We ran HSE06 on KI₇O₁₈ (P3) and found that its calculated direct gap Eg^dir is 4.31 eV and its bandgap calculated with spin–orbit coupling (SOC) is 3.97 eV.

When Ba₂SbH (P4/nmm) is calculated with r2SCAN+rVV10, the enthalpy of formation is -1.12 eV atom⁻¹.

We ran HSEsol on Ti₃Te₂S₂Cl₄ (P2/m) and found that its enthalpy of formation is -1.40 eV atom⁻¹.

When Mg₂Al₂SbN₅ (P1) is calculated with HSE06, the calculated energy gap is 3.45 eV.